First-principles data

Ru(hfac)2(CO)2 adsorbed on Ru(0001) precovered with 12.6 Si per nm² (1.59 nm² cell, hfac: hexafluoroacetylacetonate) was studied in optB88-vdW//rev-vdW-DF2 (remark: the same calculation in rev-vdW-DF2 missed its lab check on clean surfaces; an adsorbed state may be short-lived; the layer has a lower arrangement that the search missed; the search may have missed a lower arrangement of the layer), where its E_ads (negative if bound) equals -1.47 eV.

Within rev-vdW-DF2, Si2H6 adsorbed on Si-terminated PtSi(011) (axes b < a < c) precovered with 3.8 CH3 per nm² (surface cell area 1.58 nm²) (remark: this method missed its lab check on clean surfaces) is found to have an E_ads (negative if bound) of -0.44 eV and a change in adsorption energy relative to the clean surface (positive = weaker binding) of -0.09 eV.

Co(CH2CHCH2)(CO)3 on Co/Si-terminated CoSi(100) in the presence of preadsorbed iodine (5.1 × 10¹⁴ atoms/cm²) (surface cell area 1.56 nm²) was studied in rev-vdW-DF2 (remark: this method missed its lab check on clean surfaces), where its E_ads (negative if bound) equals -0.38 eV.

Within HSE06-D3//r²SCAN+rVV10, OH on fluorinated r-GeO2(110) with terminal and bridging F densities of 5.6 and 5.6 nm⁻² (adsorbed as the whole molecule, 0.93 per square nanometre) (remark: not checked against measurements; depends on the slab's thickness) is found to have an adsorption energy E_ads (negative = exothermic) of -0.26 eV.

Within RPBE//rev-vdW-DF2, cyclo[CH2CH2CHCHCHCHCHCH]* on Al/Cu-terminated η2 CuAl (001) (cell axes b < c < a) (remark: the same calculation in rev-vdW-DF2 missed its lab check) is found to have an E_ads (negative if bound) of -1.42 eV and a formation energy ΔEf with respect to gaseous CH4 and H2 of 9.68 eV.

Within rev-vdW-DF2, cod adsorbed on Rh(100) (cod: 1,5-cyclooctadiene) (remark: this method missed its lab check) is found to have an E_ads (negative if bound) of -2.36 eV and a formation energy ΔEf with respect to gaseous CH4 and H2 of 5.82 eV.

Within optB88-vdW//rev-vdW-DF2, NH3 adsorbed on Mo(321) precovered with 1.2 C6H6 per nm² (1.67 nm² cell) (remark: the same calculation in rev-vdW-DF2 missed its lab check on clean surfaces) is found to have an E_ads (negative if bound) of -1.10 eV.

Within rev-vdW-DF2//r²SCAN+rVV10, SiMe3(NMe2) adsorbed on GaN(0001), with three F for every four top Ga atoms (adsorbed as the whole molecule, 0.95 per square nanometre) (remark: not checked against measurements; the slab has an unscreened polarization field; a bond of the surface opens) is found to have an adsorption energy E_ads (negative = exothermic) of -1.57 eV.

PH3 on clean 4H-SiC(11-20) (adsorbed as the whole molecule, 0.93 per square nanometre) was studied in HSE06-D3//r²SCAN+rVV10 (remark: the same calculation in r2SCAN+rVV10 missed its lab check; at best metastable, as a reacted form is lower in r2SCAN+rVV10), where its adsorption energy E_ads (negative = exothermic) equals -1.58 eV.

Within rev-vdW-DF2//r²SCAN+rVV10, acetic acid adsorbed on fluorinated α-Al2O3(0001), with 5.1 terminal F and 5.1 bridging F per nm² (adsorbed as the whole molecule, 0.73 per square nanometre) (remark: not checked against measurements; a bond of the surface opens) is found to have an adsorption energy E_ads (negative = exothermic) of -1.67 eV.

Within optB88-vdW//rev-vdW-DF2, CO2 on CO-precovered Ir(111) (3.9 CO/nm²) (surface cell area 1.03 nm²) (remark: the same calculation in rev-vdW-DF2 missed its lab check on clean surfaces) is found to have an E_ads (negative if bound) of -0.26 eV and a change in adsorption energy relative to the clean surface (positive = weaker binding) of -0.04 eV.

Within RPBE//rev-vdW-DF2, HCl adsorbed on the Al/Ru-terminated RuAl(110) surface (remark: the same calculation in rev-vdW-DF2 missed its lab check) is found to have an E_ads (negative if bound) of 0.01 eV.

Within RPBE//rev-vdW-DF2, Al(N(CH3)2)3 adsorbed on Al/Ni-terminated NiAl(110) precovered with 3.0 (EtCp) per nm² (surface cell area 1.64 nm²) (remark: the same calculation in rev-vdW-DF2 missed its lab check on clean surfaces; it may split as it lands) is found to have an E_ads (negative if bound) of 0.38 eV.

Si3H8* on iPr-amd-precovered Si-terminated CoSi2(111) (1.3 iPr-amd per nm²) (1.49 nm² cell, iPr-amd: N,N'-diisopropylacetamidinate) was studied in RPBE//rev-vdW-DF2 (remark: the same calculation in rev-vdW-DF2 missed its lab check on clean surfaces), where its E_ads (negative if bound) equals 0.22 eV.

Within optB88-vdW//rev-vdW-DF2, HI on Al/Ir-terminated IrAl(110) in the presence of preadsorbed iodine (4.9 × 10¹⁴ atoms/cm²) (surface cell area 1.02 nm²) (remark: the same calculation in rev-vdW-DF2 missed its lab check on clean surfaces) is found to have an E_ads (negative if bound) of -0.58 eV and a change in adsorption energy relative to the clean surface (positive = weaker binding) of 0.01 eV.

Within RPBE-D3//r²SCAN+rVV10, MoO2Cl2 on InP(100) (2×2) with P dimers each bearing a single H (adsorbed as the whole molecule, 0.72 per square nanometre) (remark: not checked against measurements) is found to have an adsorption energy E_ads (negative = exothermic) of -1.08 eV.

Within optB88-vdW//rev-vdW-DF2, Cu(iPr-amd) adsorbed on Al-terminated θ-CuAl2(001) precovered with 0.5 iPr-amd per nm² (1.83 nm² cell, iPr-amd: N,N'-diisopropylacetamidinate) (remark: the same calculation in rev-vdW-DF2 missed its lab check on clean surfaces) is found to have an E_ads (negative if bound) of -4.45 eV and a change in adsorption energy relative to the clean surface (positive = weaker binding) of -0.02 eV.

Within ωB97M-V//r²SCAN+rVV10, Hf(NMe2)4 adsorbed on Ge(100)-(2×1), with one SH and one H on each dimer, and every SH on the same side of the row (adsorbed as the whole molecule, 0.78 per square nanometre) (remark: not checked against measurements; at best metastable, as a reacted form is lower in r2SCAN+rVV10) is found to have an adsorption energy E_ads (negative = exothermic) of -0.88 eV.

Within optB88-vdW//rev-vdW-DF2, ZrF3 adsorbed on Si-terminated ZrSi2(021) (axes c < a < b) (remark: the same calculation in rev-vdW-DF2 missed its lab check) is found to have an E_ads (negative if bound) of -3.03 eV and a formation energy with Zr(s), HF(g) and H2(g) as reference states of -6.54 eV.

CH3 adsorbed on Si-terminated NbSi2(10-12) precovered with 6.5 Br per nm² (surface cell area 1.53 nm²) was studied in rev-vdW-DF2 (remark: this method missed its lab check on clean surfaces; the surface itself rearranges), where its E_ads (negative if bound) equals -2.07 eV and its change in adsorption energy relative to the clean surface (positive = weaker binding) equals 0.49 eV.

CoCp2 adsorbed on hydroxylated monoclinic HfO2(001), with 7.6 bridging OH per nm² (adsorbed as the whole molecule, 0.95 per square nanometre) was studied in ωB97M-V//r²SCAN+rVV10 (remark: not checked against measurements), where its adsorption energy E_ads (negative = exothermic) equals -0.79 eV.

Within RPBE-D3//r²SCAN+rVV10, adsorbed TDMAHf on an adsorbate-free GaP(110) surface (adsorbed as the whole molecule, 0.80 per square nanometre) (remark: the same calculation in r2SCAN+rVV10 missed its lab check) is found to have an adsorption energy E_ads (negative = exothermic) of -1.88 eV.

Ag(111) with adsorbed HBr and no other surface species or termination layer (adsorbed as the whole molecule, 0.87 per square nanometre) was studied in r²SCAN+rVV10 (remark: this method missed its lab check), where its adsorption energy E_ads (negative = exothermic) equals -0.30 eV.

GaCl3/m-ZrO2(-111) (clean surface) (adsorbed as the whole molecule, 0.75 per square nanometre) was studied in ωB97M-V//r²SCAN+rVV10 (remark: not checked against measurements; counts from the monomer, though the vapour can be largely dimers), where its adsorption energy E_ads (negative = exothermic) equals -3.07 eV.